Calculated properties

Nb2CN (P3m1), (11-20) surface, 7.7 Å film
functional: r2SCAN
specific surface energy: 2.73 J/m2

VIrCuGa (F-43m), (110) surface, 14.7 Å film
functional: PBEsol
specific surface energy: 1.95 J/m2

BaSr2AlO4F (I4/mcm), Zn substituting for Al, 1 in 4
functional: PBEsol
M_tot per cell: 1 μ_B
largest on-site spin moment: 0.175 μ_B

trigonal RbMgSbBr6(11-20) (P312), 3.5 Å film
functional: PBEsol+D3
remark: doubtful: the cell's symmetry or starting geometry may have kept it from a lower structure
E_vac − E_VBM: 6.15 eV

tetragonal MgLa2Sn9 (P4/mmm), neutral vacant tin site (Va_Sn) (site 1 of 4), 24-atom cell
functional: r2SCAN+SOC
remark: doubtful
electronic DOS in a window of about ±0.4 eV centered on the Fermi energy: 0.529 states/eV per atom

tetragonal MgNi2Ga(110) (P4/mmm), 4.1 Å film
functional: HSE06
remark: doubtful: it includes the strain energy of another functional's geometry
specific surface energy: 1.28 J/m2

tetragonal Ti4Fe3Pd (P4/mmm), manganese-on-iron substitution (Mn_Fe) (site 1 of 3), 1 in 12
functional: r2SCAN
remark: doubtful
electronic DOS in a window of about ±0.4 eV centered on the Fermi energy: 0.756 states/eV per atom
electron spin polarization in an energy window around EF: -12.14 %
M_tot per cell: 7.412 μ_B
largest on-site spin moment: 3.002 μ_B

triclinic LiCdBO3(110) (P-1), 8.8 Å film
functional: HSEsol
remark: doubtful: it includes the strain energy of another functional's geometry
specific surface energy: 0.97 J/m2

hcp Ba
functional: HSE06
electronic DOS in a window of about ±0.2 eV centered on the Fermi energy: 1.263 states/eV per atom
mean magnitude of the group velocity on the Fermi surface: 2.981 10⁵ m/s

orthorhombic Sr8S2Te5Se (Immm)
functional: HSEsol
computed Eg: 2.47 eV

monoclinic WPt2Al4 (C2/m)
functional: r2SCAN
electronic DOS in a window of about ±0.4 eV centered on the Fermi energy: 0.577 states/eV per atom

Ga4AlP4Sb (Cm)
functional: MACE-MPA-0+D3(BJ) (machine-learned potential)
cell volume per atom: 21.6 A^3/atom

MnSbS2Cl (Pnma)
functional: r2SCAN
remark: not the ground state
unit-cell parameter a: 9.556 Å
cell length b: 3.813 Å
cell parameter along the c axis: 12.36 Å

tetragonal MnAgZn (P4/nmm), neutral vacant zinc site (Va_Zn), 24-atom cell, from the pure elements
functional: PBEsol
remark: doubtful: the cells may be in different spin or electronic states, so their differences needn't come from the stated change
energy of formation: 1.70 eV

tetragonal ScAuAg(110) (I4mm), 5.0 Å film
functional: TM
electronic DOS in a window of about ±0.2 eV centered on the Fermi energy: 0.907 states/eV per atom

monoclinic RuAsSe (P2_1)
functional: r2SCAN+rVV10
computed Eg: 1.06 eV

hexagonal Ti4AuInC2 (P-6m2), aluminum-on-indium substitution (Al_In), 1 in 4
functional: r2SCAN
unit-cell parameter a: 3.088 Å
cell parameter along the c axis: 13.84 Å
average distance from the impurity site to the 12 nearest atoms: 3.030 Å
change in average atomic volume: -0.995 %

monoclinic Ag6Al (C2/m)
functional: PBEsol
wavenumber of the lowest-lying optical phonon at the Brillouin zone centre (negative if imaginary): 66.06 cm-1

monoclinic RuAsTe(001) (P2_1/c), 5.9 Å film
functional: PET-MAD-S 1.6 (machine-learned potential)
specific surface energy: 0.97 J/m2

Cu2CdSnS2Se2 (Fmm2), Pb substituting for Sn, 1 in 4
functional: HSE06
substitution energy: 0.94 eV

HfZr3P4 (Pm-3m)
functional: TASK
electronic DOS in a window of about ±0.4 eV centered on the Fermi energy: 0.408 states/eV per atom

orthorhombic In3Al2PAs4 (Imm2)
functional: SevenNet-0 (machine-learned potential)
wavenumber of the lowest-lying optical phonon at the Brillouin zone centre (negative if imaginary): 41.13 cm-1

monoclinic Sr2V2O7(110) (C2/m), 17.6 Å film
functional: PBEsol
E_vac − E_VBM: 6.30 eV

TiVRuSn (F-43m)
functional: r2SCAN
electronic DOS in a window of about ±0.2 eV centered on the Fermi energy: 0.097 states/eV per atom
electron spin polarization in an energy window around EF: -75.32 %
largest on-site spin moment: 2.536 μ_B